Computed values

We ran DFT-PBEsol on F_i at the CoSi2(111)/Ru(0001) CSL interface (Si-terminated CoSi2) (Γ = 1/0.86 atoms/nm², 7:13 interface supercell, twisted by 5.2°, Ru lattice strained 2% and 2%) (remark: not checked against measurements; an idealized interface, with no sites tried inside the Ru) and found that its lowest segregation energy relative to an interstitial site in bulk CoSi2 (negative = favored) is -1.13 eV.

We ran DFT (r2SCAN) on interstitial O at the coincidence interface of Si-terminated CoSi2(111) with N-terminated wurtzite AlN(000-1) (solute coverage 1 atom per 1.10 nm², 9:13 coincidence cell, 13.9° rotation, AlN strained 0.7% and 0.7%) (remark: not checked against measurements; an idealized interface, with no sites tried inside the AlN; a lower, rearranged form isn't counted; may not be fully relaxed) and found that its lowest segregation energy relative to an interstitial site in bulk CoSi2 (negative = favored) is -2.17 eV.

When interstitial N at the coincidence interface of Si-terminated CoSi2(111) with N-terminated WC-type TaN(0001) (solute coverage 1 atom per 0.86 nm², 7:12 coincidence cell, 10.9° rotation, TaN strained -2.2% and -2.2%) is calculated with RPBE (remark: not checked against measurements; an idealized interface, with no sites tried inside the TaN; a lower structure may exist; the clean interface may be only metastable), the lowest segregation energy relative to an interstitial site in bulk CoSi2 (negative = favored) is -2.10 eV.

We ran DFT (r2SCAN) on F_i at the CoSi2(111)/Ti(0001) CSL interface (Si-terminated CoSi2) (site: most stable interstitial, area per solute: 0.86 nm², matched surface cells: 7:12, rotation: 10.9°, Ti strain: -2.2% and -2.2%) (remark: not checked against measurements; an idealized interface, with no sites tried inside the Ti; the partner has distorted; the host has moments that may be an artifact; the interface was relaxed in a higher electronic state) and found that its energy change on segregation from an interstitial site in bulk CoSi2 (negative if energetically favourable) is -4.56 eV.

We ran r²SCAN+rVV10 on interstitial H at the coincidence interface of Si-terminated CoSi2(111) with two sheets of graphene (most stable interstitial site, one solute atom per 1.10 nm², matched at 3:7 surface cells, rotated by 10.9°, graphene strained by 0.1% and 0.1%) (remark: not checked against measurements; an idealized interface, with no sites tried inside the graphene) and found that its energy change on segregation from an interstitial site in bulk CoSi2 (negative if energetically favourable) is -1.40 eV.

When interstitial hydrogen at the Σ = 5 (310)[001] symmetrical tilt grain boundary in fluorite-type CoSi2 (area per solute atom of 0.89 nm²) is calculated with RPBE (remark: not checked against measurements), the lowest segregation energy relative to an interstitial site in bulk CoSi2 (negative = favored) is -0.70 eV.

When N (interstitial) at the CoSi2/3C-SiC coincidence interface ((111)∥(111), both Si-terminated) (solute coverage 1 atom per 1.10 nm², 9:13 coincidence cell, 13.9° rotation, SiC strained 1.5% and 1.5%) is calculated with RPBE (remark: not checked against measurements; an idealized interface, with no sites tried inside the SiC), the lowest segregation energy relative to an interstitial site in bulk CoSi2 (negative = favored) is -1.97 eV.